DFT results

With PBEsol, we obtain for Sn5SiGe6 in No. 156 (-2% biaxial strain in the (11-20) plane) a mean in-plane stress, positive in tension of -2.303 GPa.